According to rev-vdW-DF2, a neutral B-on-P antisite (BP) (site 2 of 2) in boron monophosphide [P-6m2, no. 187] (36-atom cell) has an average outward breathing displacement of the defect's nearest neighbours of -0.123 Å and a greatest distance moved by any host atom of 0.123 Å.
According to r²SCAN+D3(BJ), a neutral Mo vacancy (site 4 of 4) in Mo4SSe7 [P3m1] (36-atom cell) has an average outward breathing displacement of the defect's nearest neighbours of 0.000 Å and a greatest distance moved by any host atom of 0.022 Å.